DFT results

BaSrSe₂O₆ (R3̄), neutral interstitial Se, supercell of 30 atoms / DFT-r2SCAN / theoretical widest gap near the Fermi level 3.437 eV / theoretical gap between filled and empty levels 3.437 eV
WMoS₂Se₂, isolated sheet / DFT-HSE06 (remark: doubtful) / electron affinity 3.43 eV
SrMn₂F₆ (C2/m), Cr incorporated on the Mn sublattice, 1 out of 8 / AM05 (remark: not the ground state) / net spin moment of the cell 39 μB / largest spin moment on one atom 4.641 μB
Mg3TiRh4 (R-3m), (10-10) surface, 6.3 Å film / DFT-HSE06 (remark: doubtful: it includes the strain energy of another functional's geometry) / surface energy 2.04 J/m2
Zr₄GaPN₂ (P6̄m2), neutral missing P atom, 32-atom supercell, referenced to the pure elements / DFT (LDA) (remark: doubtful: it includes the strain energy of another functional's geometry) / defect formation energy 3.56 eV
Li₃VOF₅ (P1), Cr incorporated on the vanadium sublattice, 1 out of 4 / DFT-HSE06 / theoretical gap between filled and empty levels 2.866 eV / net spin moment of the cell 5 μB / largest spin moment on one atom 1.819 μB
Sr₇H₁₂Br₂ (P6̄), S incorporated on the Br sublattice (15-fold site), 1 out of 6 / r2SCAN+D3(BJ)+SOC / theoretical widest gap near the Fermi level 4.139 eV / theoretical gap between filled and empty levels 0.000 eV
Pt₃In₂ (P6₃/mmc), Ga incorporated on the Pt sublattice, 1 out of 24 / optB88-vdW (remark: doubtful: it includes the strain energy of another functional's geometry) / substitution energy 0.49 eV
CaAuIn(100) surface (Pnma), slab thickness = 3.6 Å / DFT-PBEsol / work function 2.91 eV
Mg₃Ru₃Ga₂B (P6̄2m), neutral B on the Ru site, supercell of 27 atoms / optB88-vdW / density of states within about 0.4 eV of the Fermi level 0.365 states/eV per atom
CdZn7Se2Te6 (Pmm2), neutral Zn vacancy (site 5 of 5), 32-atom cell / DFT-HSE06 / theoretical widest gap near the Fermi level 1.880 eV / theoretical gap between filled and empty levels 0.000 eV
SrNiS₂O (Cmcm) / DFT-r2SCAN / theoretical band gap 0.00 eV
NaLi₂H₃N₂ (Pm), C incorporated on the N sublattice (4-fold site), 1 out of 8 / B1WC / theoretical widest gap near the Fermi level 1.637 eV / theoretical gap between filled and empty levels 1.637 eV / net spin moment of the cell 1 μB / largest spin moment on one atom 0.398 μB
cubic niobium-tin / DFT-PBEsol / density of states within about 0.4 eV of the Fermi level 1.166 states/eV per atom
Zn₈S₂TeSe₅ (Pm) / LC-ωPBE / onset of strong absorption (10 per μm) 7.686 eV / reflectance at 589 nm 11.81 % / refractive index at 589 nm 2.047 / extinction coefficient at 589 nm 0.000 / refractive index at 193 nm 2.374 / extinction coefficient at 193 nm 0.000
SrPtCuZn (R3m), neutral Zn-on-Pt antisite, 32-atom cell, from the pure elements / DFT-HSE06 (remark: doubtful: it includes the strain energy of another functional's geometry) / defect formation energy 1.45 eV